Compound	Case	Functional	Remark	Bond dissociation energy at 0 K [eV]
CF3CF2CHF2 → CF3CF2CHF + F (gas phase)	parent molecule: 1,1,1,2,2,3,3-heptafluoropropane	B2GP-PLYP-D3(BJ)//ωB97X-D3(BJ)	not checked against measurements	4.88